First-principles data

monoclinic HfO2 [P21/c], Sc on Hf's site next to a vacancy of O, charge 0, spin 1/2, on the O site with 3 Hf at a mean 2.08 Å, about C1 symmetry, nucleus: Hf with 7 O at 2.05 to 2.25 Å, 3.38 Å from the atom with the most spin by DFT-HSE06 (remark: hardly checked against measurements for such a metal; the orbital term is left out, and may be large; the isotropic part lacks core polarization) → ¹⁷⁷Hf isotropic hyperfine parameter a_iso 16.2 MHz, ¹⁷⁷Hf anisotropic hyperfine parameter b (A∥ = a + 2b) 0.42 MHz
ordered Hf0.5Zr0.5O2 [Pc], nearest-neighbor W_Hf–Ga_Hf pair, polar orthorhombic phase, Hf and Zr in alternate (001) planes, charge -2, spin 3/2, about C1 symmetry, nucleus: Hf with 7 O at 2.04 to 2.26 Å, 3.43 Å from the atom with the most spin by DD-PBE0 on HSE06 geometries (remark: hardly checked against measurements for such a metal; the isotropic part lacks core polarization) → ¹⁷⁷Hf isotropic hyperfine parameter a_iso 4.55 MHz, ¹⁷⁷Hf anisotropic hyperfine parameter b (A∥ = a + 2b) 0.20 MHz